First-principles data

At the r2SCAN+SOC level, the (100) facet of tantalum phosphide (TaP) in No. 109 (9.9 Å thick) shows an E_vac − EF of 4.80 eV. According to r2SCAN, the (100) surface of TiFe2Al5 in I4/mmm (7.8 Å film) has an electronic DOS in a window of about ±0.2 eV centered on the Fermi energy of 0.488 states/eV per atom, a near-EF spin polarization of -11.51 % and a maximum spin magnetic moment on a single atom of 2.637 Bohr magnetons. At the SOGGA level, the (010) facet of BaPtNiAl5 in No. 44 (14.4 Å thick) (remark: doubtful: it includes the strain energy of another functional's geometry) shows a surface energy of 1.43 J/m². At the PBEsol level, the (001) facet of YGaF6 in No. 225 (16.2 Å thick) shows an EA of 3.62 eV. According to PBEsol, Ca2C3 in Pnnm has a mean clamped-ion dielectric constant of 6.185 and an isotropically averaged refractive index n(λ → ∞) of 2.487. At the PBEsol level, neutral antisite tellurium on the iron sublattice (TeFe) in FePTe in No. 14 (36-atom supercell) shows a calculated width of the largest electronic gap close to EF of 0.327 eV and a calculated HOMO-LUMO energy gap ΔEHL of 0.000 eV. At the PET-OMat-S+D3(BJ) (machine-learned potential) level, lead at the aluminum position (PbAl) (site 2 of 2) in Ga3Al2P2As3 in No. 8 (1-in-6 replacement) shows a substitution energy E_sub of 1.94 eV. According to HSE06, strontium at the radium position (SrRa) in RaPdO2 in No. 63 (12.5% Sr substitution) has a calculated width of the largest electronic gap close to EF of 2.566 eV and a calculated HOMO-LUMO energy gap ΔEHL of 2.566 eV.